Simulation summary

formula & symmetry & case & theory & remark & result \\
\hline
AuCuSn & I4/mmm & (001) surface plane, 6.5 Å thick film & PBEsol & doubtful & density of states within about 0.2 eV of the Fermi level 0.321 states/eV per atom \\
TiAl4 & R-3m & (11-20) surface, 8.8 Å film & PBE & - & work function 3.7 eV \\
MgTe$_{4}$Y$_{2}$ & P$\bar{6}$m2 & Y$_\text{Mg}$ (q = 0) defect, 28-site supercell & PBE & doubtful & net spin moment of the cell 0.981 μB \\
GaMgO$_{4}$Sc & R3m & - & revTPSS & doubtful: it includes the strain energy of another functional's geometry & formation energy -2.7 eV/atom \\
GaRhTh & P$\bar{6}$2m & (10$\bar{1}$0) surface plane, 18.4 Å thick film & PBEsol & - & work function 3.0 eV \\
In$_{5}$Sn & R32 & +2% biaxial strain in the (0001) plane & r2SCAN & - & density of states within about 0.4 eV of the Fermi level 0.465 states/eV per atom \\
S$_{3}$SeTe$_{2}$Zn$_{6}$ & Pmm2 & - & PBEsol & - & hole mass (harmonic mean over directions) 0.250 m_e; energy of mixing from Zn6S5Se and Zn6Te5Se in the P-4m2 structure 39.88 meV/atom \\
Al$_{5}$W & P6$_{3}$22 & (10$\bar{1}$0) surface plane, 8.4 Å thick film & revPBE & doubtful: it includes the strain energy of another functional's geometry & surface energy 2.1 J/m2 \\